Calculated properties

* zinc blende SiGe in F$\bar{4}$3m, Sn–vacancy complex (SnGe–VSi), an ordered alloy, charge 0, spin 1, about C3v symmetry, nucleus: Ge with 3 Si at 2.40 to 2.45 Å, with the most spin, mean of 3 alike: HSE06 (remark: the ground state is unsure; probably depends on the cell's size; the isotropic part lacks core polarization) ⁷³Ge hyperfine principal value A$_1$ (ordered by increasing magnitude) -45.7 MHz, germanium-73 hyperfine tensor eigenvalue with the middle absolute value -45.7 MHz, principal component of A(⁷³Ge) with the largest absolute value -65.6 MHz